First-principles data

t-zirconium dioxide (100), film thickness 7.2 Å; HSE03 (remark: doubtful: the cells may differ in a second way, such as a distortion that only some of them made, so their differences needn't come from the stated change); electron affinity χ: 2.0 eV [experiment: ZrO2 (phase not stated): electron affinity 2.07 eV]